Computed values

At the r2SCAN+rVV10 level, the removal of one surface atom as RhO2(g) on Rh(100) surface carrying 10.5 adsorbed oxygen atoms per nm², with no termination before adsorption (1.15 nm² slab cell) (remark: not checked against measurements; a rebuilt layer, which a real surface needn't reach; an upper bound; r2SCAN+rVV10's magnetism here may be an artefact) shows a removal energy of the most easily removed site found, with surface species providing any ligands of 6.47 eV.